a free-standing (011) film of 8 cation layers cut from polar orthorhombic (Pca21) ZrO2, polar axis c, with 1 × (O replaced by NH) on each face per 38 Å² cell | r2SCAN+rVV10 (remark: not checked against measurements; it may have no barrier to the lower form; only metastable) | cation layer 7–8 spacing (numbering from the +P face) 1.545 Å